We ran detailed balance with unit sticking on optB88-vdW//rev-vdW-DF2 on adsorbed CH3CH2I on Rh(111) (remark: the same calculation in rev-vdW-DF2 missed its lab check on binding energies) and found that its desorption rate constant at 200 °C, log10(k/s⁻¹) is 2.7, its desorption rate constant at 300 °C, log10(k/s⁻¹) is 5.0 and its desorption rate constant at 400 °C, log10(k/s⁻¹) is 6.6.

When SiH3CH2CHCH2 adsorbed on Si-terminated CoSi2(111) is calculated with detailed balance with unit sticking on rev-vdW-DF2 (remark: this method missed its lab check on binding energies), the desorption rate constant at 200 °C, log10(k/s⁻¹) is 11.0, the desorption rate constant at 300 °C, log10(k/s⁻¹) is 12.2 and the desorption rate constant at 400 °C, log10(k/s⁻¹) is 13.0.

We ran detailed balance with unit sticking on r2SCAN+rVV10//rev-vdW-DF2 on Zn(Me-amd)(C2H5) adsorbed on Ni(111) (Me-amd: N,N'-dimethylacetamidinate) (remark: the same calculation in rev-vdW-DF2 missed its lab check on binding energies; some starts fell apart, so it may be short-lived) and found that its desorption rate constant at 200 °C, log10(k/s⁻¹) is -9.6, its desorption rate constant at 300 °C, log10(k/s⁻¹) is -4.3 and its desorption rate constant at 400 °C, log10(k/s⁻¹) is -0.6.

We ran detailed balance with unit sticking on optB88-vdW//rev-vdW-DF2 on MoOI on Si-terminated h-MoSi2(10-11) (remark: the same calculation in rev-vdW-DF2 missed its lab check on binding energies) and found that its desorption rate constant at 200 °C, log10(k/s⁻¹) is -40.2, its desorption rate constant at 300 °C, log10(k/s⁻¹) is -29.9 and its desorption rate constant at 400 °C, log10(k/s⁻¹) is -22.6.

When CH2CO adsorbed on Ru(10-11) is calculated with detailed balance with unit sticking on rev-vdW-DF2 (remark: this method missed its lab check on binding energies), the desorption rate constant at 200 °C, log10(k/s⁻¹) is -8.5, the desorption rate constant at 300 °C, log10(k/s⁻¹) is -3.9 and the desorption rate constant at 400 °C, log10(k/s⁻¹) is -0.6.

We ran detailed balance with unit sticking on RPBE//rev-vdW-DF2 on adsorbed N2 on Mo(111) (remark: the same calculation in rev-vdW-DF2 missed its lab check on binding energies) and found that its desorption rate constant at 200 °C, log10(k/s⁻¹) is 12.0, its desorption rate constant at 300 °C, log10(k/s⁻¹) is 12.7 and its desorption rate constant at 400 °C, log10(k/s⁻¹) is 13.2.

We ran detailed balance with unit sticking on rev-vdW-DF2 on Al(C2H5)2F* on Al-terminated Al3Ta(110) (remark: this method missed its lab check on binding energies) and found that its desorption rate constant at 200 °C, log10(k/s⁻¹) is 0.7, its desorption rate constant at 300 °C, log10(k/s⁻¹) is 3.8 and its desorption rate constant at 400 °C, log10(k/s⁻¹) is 6.0.

We ran detailed balance with unit sticking on RPBE//rev-vdW-DF2 on CH3C(CH2)NH2 on Ni/Si-terminated NiSi(111) (remark: the same calculation in rev-vdW-DF2 missed its lab check on binding energies) and found that its desorption rate constant at 200 °C, log10(k/s⁻¹) is 7.5, its desorption rate constant at 300 °C, log10(k/s⁻¹) is 9.5 and its desorption rate constant at 400 °C, log10(k/s⁻¹) is 11.0.

When ScCl3 on Al/Sc-terminated Al3Sc(111) is calculated with detailed balance with unit sticking on optB88-vdW//rev-vdW-DF2 (remark: the same calculation in rev-vdW-DF2 missed its lab check on binding energies), the desorption rate constant at 200 °C, log10(k/s⁻¹) is -14.2, the desorption rate constant at 300 °C, log10(k/s⁻¹) is -8.7 and the desorption rate constant at 400 °C, log10(k/s⁻¹) is -4.9.

When the Si-terminated TiSi(210) slab with CH3CH2CH3 adsorbed (bulk axes b < c < a) is calculated with detailed balance with unit sticking on optB88-vdW//rev-vdW-DF2 (remark: the same calculation in rev-vdW-DF2 missed its lab check on binding energies), the desorption rate constant at 200 °C, log10(k/s⁻¹) is 10.8, the desorption rate constant at 300 °C, log10(k/s⁻¹) is 11.5 and the desorption rate constant at 400 °C, log10(k/s⁻¹) is 12.0.

We ran detailed balance with unit sticking on r2SCAN+rVV10//rev-vdW-DF2 on (CH3)3CNH2 adsorbed on Si-terminated TaSi2(10-12) (remark: the same calculation in rev-vdW-DF2 missed its lab check on binding energies) and found that its desorption rate constant at 200 °C, log10(k/s⁻¹) is 4.8, its desorption rate constant at 300 °C, log10(k/s⁻¹) is 6.9 and its desorption rate constant at 400 °C, log10(k/s⁻¹) is 8.4.

We ran detailed balance with unit sticking on rev-vdW-DF2 on MoOCl3* on Si-terminated Mo5Si3(110) (remark: this method missed its lab check on binding energies; a bond is so stretched that an adsorbate may be little more than its pieces) and found that its desorption rate constant at 200 °C, log10(k/s⁻¹) is -16.0, its desorption rate constant at 300 °C, log10(k/s⁻¹) is -9.8 and its desorption rate constant at 400 °C, log10(k/s⁻¹) is -5.5.

We ran detailed balance with unit sticking on r2SCAN+rVV10//rev-vdW-DF2 on Al(CH3CH(CH3)O)(N(CH3)2)2 adsorbed on Al-terminated Al3Ti(110) (remark: the same calculation in rev-vdW-DF2 missed its lab check on binding energies) and found that its desorption rate constant at 200 °C, log10(k/s⁻¹) is -12.0, its desorption rate constant at 300 °C, log10(k/s⁻¹) is -6.2 and its desorption rate constant at 400 °C, log10(k/s⁻¹) is -2.1.

We ran detailed balance with unit sticking on r2SCAN+rVV10//rev-vdW-DF2 on SiH3Cl on Co/Si-terminated CoSi(100) (remark: the same calculation in rev-vdW-DF2 missed its lab check on binding energies; the slab's lower magnetic state isn't used) and found that its desorption rate constant at 200 °C, log10(k/s⁻¹) is -1.8, its desorption rate constant at 300 °C, log10(k/s⁻¹) is 1.4 and its desorption rate constant at 400 °C, log10(k/s⁻¹) is 3.6.

We ran detailed balance with unit sticking on RPBE//rev-vdW-DF2 on Al(CH3)I2 adsorbed on Al-terminated γ-TiAl(110) (remark: the same calculation in rev-vdW-DF2 missed its lab check on binding energies; some starts fell apart, so it may be short-lived) and found that its desorption rate constant at 200 °C, log10(k/s⁻¹) is 7.6, its desorption rate constant at 300 °C, log10(k/s⁻¹) is 9.2 and its desorption rate constant at 400 °C, log10(k/s⁻¹) is 10.4.

We ran detailed balance with unit sticking on r2SCAN+rVV10//rev-vdW-DF2 on AlH3(N(CH3)3) adsorbed on Co(0001) (remark: the same calculation in rev-vdW-DF2 missed its lab check on binding energies) and found that its desorption rate constant at 200 °C, log10(k/s⁻¹) is -14.7, its desorption rate constant at 300 °C, log10(k/s⁻¹) is -9.1 and its desorption rate constant at 400 °C, log10(k/s⁻¹) is -5.3.

We ran detailed balance with unit sticking on r2SCAN+rVV10//rev-vdW-DF2 on N2 adsorbed on Si-terminated HfSi(210) (axes b < c < a) (remark: the same calculation in rev-vdW-DF2 missed its lab check on binding energies) and found that its desorption rate constant at 200 °C, log10(k/s⁻¹) is 7.5, its desorption rate constant at 300 °C, log10(k/s⁻¹) is 8.8 and its desorption rate constant at 400 °C, log10(k/s⁻¹) is 9.6.

When Hdmap adsorbed on Cu(111) (Hdmap: 1-dimethylamino-2-propanol) is calculated with detailed balance with unit sticking on r2SCAN+rVV10//rev-vdW-DF2 (remark: the same calculation in rev-vdW-DF2 missed its lab check on binding energies), the desorption rate constant at 200 °C, log10(k/s⁻¹) is 6.5, the desorption rate constant at 300 °C, log10(k/s⁻¹) is 8.4 and the desorption rate constant at 400 °C, log10(k/s⁻¹) is 9.6.

We ran detailed balance with unit sticking on optB88-vdW//rev-vdW-DF2 on Al(N(CH3)2)3 adsorbed on Al-terminated RuAl(100) (remark: the same calculation in rev-vdW-DF2 missed its lab check on binding energies) and found that its desorption rate constant at 200 °C, log10(k/s⁻¹) is -11.9, its desorption rate constant at 300 °C, log10(k/s⁻¹) is -6.4 and its desorption rate constant at 400 °C, log10(k/s⁻¹) is -2.5.

When the Ir(acetylacetonate)(CO)2 adsorbate on the Ir(111) slab (acac: acetylacetonate) is calculated with detailed balance with unit sticking on rev-vdW-DF2 (remark: this method missed its lab check on binding energies), the desorption rate constant at 200 °C, log10(k/s⁻¹) is -12.9, the desorption rate constant at 300 °C, log10(k/s⁻¹) is -7.4 and the desorption rate constant at 400 °C, log10(k/s⁻¹) is -3.6.

We ran detailed balance with unit sticking on RPBE//rev-vdW-DF2 on CH3 adsorbed on W(110) (remark: the same calculation in rev-vdW-DF2 missed its lab check on binding energies) and found that its desorption rate constant at 200 °C, log10(k/s⁻¹) is -4.8, its desorption rate constant at 300 °C, log10(k/s⁻¹) is -1.1 and its desorption rate constant at 400 °C, log10(k/s⁻¹) is 1.5.

When SiH3N(CH3)2 adsorbed on Ru/Si-terminated CsCl-type RuSi(110) is calculated with detailed balance with unit sticking on optB88-vdW//rev-vdW-DF2 (remark: the same calculation in rev-vdW-DF2 missed its lab check on binding energies), the desorption rate constant at 200 °C, log10(k/s⁻¹) is -1.3, the desorption rate constant at 300 °C, log10(k/s⁻¹) is 2.2 and the desorption rate constant at 400 °C, log10(k/s⁻¹) is 4.6.

We ran detailed balance with unit sticking on optB88-vdW//rev-vdW-DF2 on cyclo[C(CH2)CHCHCHCH] adsorbed on Sc/Si-terminated ScSi(010) (axes c < a < b) (remark: the same calculation in rev-vdW-DF2 missed its lab check on binding energies) and found that its desorption rate constant at 200 °C, log10(k/s⁻¹) is -16.2, its desorption rate constant at 300 °C, log10(k/s⁻¹) is -10.3 and its desorption rate constant at 400 °C, log10(k/s⁻¹) is -6.2.

When SiBr4 adsorbed on C54-TiSi2(111) with Si termination is calculated with detailed balance with unit sticking on optB88-vdW//rev-vdW-DF2 (remark: the same calculation in rev-vdW-DF2 missed its lab check on binding energies), the desorption rate constant at 200 °C, log10(k/s⁻¹) is 10.9, the desorption rate constant at 300 °C, log10(k/s⁻¹) is 11.8 and the desorption rate constant at 400 °C, log10(k/s⁻¹) is 12.4.